Calculated properties

compound  case  functional  remark  relative free energy of the product complex (PC) at 25 °C, with the sum of the isolated reactants set to zero [kJ/mol]
aqueous-phase scission of the indium–arsenic bond in InCl2(H2O)-AsH2 (a molecular model for InAs) by H3PO4  3 additional explicit water molecules, 1 M etchant, pathway in which the metal first binds the incoming group  ωB97M-V/SMD//B3LYP-D4  this method missed its lab check; includes the metal's uptake of water; the metal may hold too few waters  0.3